Computed values

Formula  Symmetry  System  Method  Remark  Result
Sc2S2Se  I-4m2, #119  -  PET-OMAD-S (machine-learned potential)  without LO-TO splitting  maximum zone-center phonon frequency (no LO-TO splitting) 379 cm^-1
Ba2SrHfTi2O9  P3m1, #156  neutral native strontium interstitial, supercell of 30 atoms  WC  -  net μ_spin per cell 0.004 μB; max. atomic spin moment ms 0.002 μB
Sc3Al2N5  C2/m, #12  (100) slab, d_slab = 17.6 Å  GGA-PBEsol  -  electron affinity (EA) 3.21 eV
Ga6P5As  C2, #5  (100) slab, d_slab = 11.8 Å  HSE06@PBE  -  calculated minimum direct energy gap 1.762 eV